Computed values

formula & symmetry & system & theory & remark & result & expt. \\
\hline
Be2F3I & Cm & +1.5% uniaxial strain along [010] & HSE06+D3 & - & longest Be–neighbour distance in the first coordination sphere 1.572 Å; mean lateral strain ε_lat -0.359 % & - \\
Ga3Al5PAs7 & Pm & +0.8% uniaxial strain along [001] & HSE06 hybrid DFT & - & theoretical minimum direct band gap 1.923 eV; elastic strain energy 0.562 meV atom⁻¹; uniaxial tensile stress (negative in compression) 1.338 GPa & - \\
orthorhombic YWN3 & Pmc2_1, orthorhombic & - & RS-DDH & - & theoretical minimum direct band gap 2.645 eV; median energy of optical transitions 5.899 eV & - \\
MnS2 & P63mc & - & rev-vdW-DF2 & - & C13 22.33 GPa; C33 27.65 GPa; C44 10.52 GPa; maximum site-projected spin moment 2.748 μ_B; MAE (positive for easy axis) -0.009 meV atom⁻¹; Ku -0.085 MJ/m³ & MnS2 (pyrite, Pa-3): ordered moment 5 μB (for Mn) \\
tetragonal La2NiAl4Ge2 & I4/mmm, tetragonal & (100)-plane biaxial strain: +1.2% & DFT (PBEsol) & - & mean atomic volume 20.0 Å³ per atom & - \\
monoclinic Mg2Pt2Si3 & C2/m, monoclinic & - & mBEEF & - & theoretical band gap Eg 0.00 eV & - \\
rhombohedral lithium ytterbium oxide & R-3m, rhombohedral & - & HSE06 hybrid DFT & 4f levels left out & theoretical minimum direct band gap 6.853 eV; orientationally averaged effective hole mass (harmonic average) 1.595 mₑ & - \\
triclinic C4H5N3O5 & P-1, triclinic & under 2 GPa pressure & r2SCAN+D3(BJ) & - & longest H–neighbour distance in the first coordination sphere 1.074 Å; ΔV/V0 -8.559 % & - \\
tetragonal CrV2NbN4 & I-4m2, tetragonal & - & r2SCAN meta-GGA & - & net magnetic moment μ 0.73 μ_B/atom & - \\
tetragonal SrZn3Ga & I4mm, tetragonal & (110)-plane biaxial strain: +0.75% & DFT (PBEsol) & - & mean atomic volume 19.7 Å³ per atom & - \\
tetragonal MnRh2Ge4 & P4/mmm, tetragonal & - & DFT-LDA & doubtful: it includes the strain energy of another functional's geometry & heat of formation -0.24 eV/atom & - \\
trigonal Nb4Mo3Ir2 & P-3m1, trigonal & - & PET-OMat-S (machine-learned potential) & without LO-TO splitting & ω_max(Γ) 216 1/cm & - \\
tetragonal SrZrN2 & I-42d, tetragonal & under 1.5 GPa pressure & DFT (PBEsol) & - & CBM effective mass 0.58 mₑ & - \\
trigonal Sr2SnTe3 & P-3m1, trigonal & - & HSE06 hybrid DFT & without LO-TO splitting & ω_max(Γ) 153 1/cm & - \\
Ir4NiCu & P3m1 & - & PET-OMat-S (machine-learned potential) & - & C44 73.80 GPa; Poisson's ratio (Voigt–Reuss–Hill average) 0.318; longitudinal sound velocity vl (polycrystalline) 4.756 km/s; transverse acoustic velocity vT in polycrystalline form 2.458 km/s; elastic Debye temperature θD 342.4 K & - \\
monoclinic InGaO3 & C2/c, monoclinic & - & HSE06 hybrid DFT & - & theoretical minimum direct band gap 3.335 eV & InGaO3 (β-Ga2O3 type, C2/m): band gap 3.3 eV (approximate) \\
orthorhombic MnGa2SbO8 & Cmmm, orthorhombic & - & r2SCAN+rVV10 & doubtful: it includes the strain energy of another functional's geometry & heat of formation -1.82 eV/atom & - \\
Sc3Y2Ga2N7 & R3m & at 6 GPa & CHGNet 0.3.0+D3(BJ) (machine-learned potential) & - & mean atomic volume 11.3 Å³ per atom & - \\
orthorhombic GaB3N4 & Imm2, orthorhombic & - & GFN1-xTB (tight binding) & doubtful: it relaxed to a cell whose proportions differ from the given one's by over 8% & CBM effective mass 1.14 mₑ & - \\
Ag2UO4 & Cmmm & - & r2SCAN meta-GGA & doubtful & lattice parameter along the a axis 6.087 Å; unit cell dimension b 10.98 Å & - \\
PbB2O3F2 & P31m & - & r2SCAN+rVV10 & - & orientationally averaged effective hole mass (harmonic average) 1.715 mₑ & - \\
MgPb3Se2Te2 & R3m & -3% biaxial strain in the (10-10) plane & r2SCAN meta-GGA & - & orientationally averaged effective hole mass (harmonic average) 0.224 mₑ; elastic strain energy 12.15 meV atom⁻¹; average in-plane normal stress (+ tensile, − compressive) -1.846 GPa & - \\
HfTaCoSi2 & I-4m2 & - & BEEF-vdW & - & DOS within ~0.2 eV of EF 0.875 states/eV per atom; spin polarization P close to the Fermi level -12.24 %; maximum site-projected spin moment 1.030 μ_B; MAE (positive for easy axis) 0.026 meV atom⁻¹; Ku 0.265 MJ/m³; orbital contribution to the magnetic moment of the most magnetic element 0.031 μ_B & - \\
trigonal Ta2Mo2CN3 & P3m1, trigonal & - & r2SCAN meta-GGA & - & mean atomic volume 10.6 Å³ per atom & - \\